DFT results

Formula  Space group  System  Functional  Result
Mo (molybdenum)  -  (111) face, 4.5 Å film  PBEsol  nearest-neighbor distance averaged over all atoms 2.451 Å; geometric slab thickness excluding atomic radii 3.097 Å; minimum interatomic distance 2.391 Å
γ-titanium aluminide(110) surface  -  8.0 Å film  PBE  nearest-neighbor distance averaged over all atoms 2.787 Å; geometric slab thickness excluding atomic radii 5.963 Å; minimum interatomic distance 2.783 Å
SiGe3H  -  free-standing 2D crystal, with F for the outermost H  PBEsol  nearest-neighbor distance averaged over all atoms 2.146 Å; thickness excluding van der Waals radii 13.99 Å; nearest-neighbour separation between a substitutional atom and the host film 1.758 Å
Janus SnSSe  P3m1  sheet, 4 layers  PBE+D3(BJ)  nearest-neighbor distance averaged over all atoms 2.639 Å; thickness excluding van der Waals radii 20.89 Å; average interlayer distance d 5.939 Å
hexagonal lithium iodate(10-10) surface  -  4.7 Å film  PBEsol  nearest-neighbor distance averaged over all atoms 1.849 Å; geometric slab thickness excluding atomic radii 3.944 Å; minimum interatomic distance 1.818 Å
γ-MoC  P-6m2  (11-20) surface, 8.7 Å film  PBEsol  nearest-neighbor distance averaged over all atoms 2.113 Å; geometric slab thickness excluding atomic radii 7.043 Å; minimum interatomic distance 2.018 Å
rutile vanadium dioxide(100) surface  -  9.1 Å film  PBEsol  nearest-neighbor distance averaged over all atoms 1.827 Å; geometric slab thickness excluding atomic radii 8.759 Å; minimum interatomic distance 1.746 Å
rhombohedral NaBiS2 (sodium bismuth sulfide)  R-3m  (11-20) face, 6.1 Å film  PBE  nearest-neighbor distance averaged over all atoms 2.788 Å; geometric slab thickness excluding atomic radii 3.915 Å; minimum interatomic distance 2.723 Å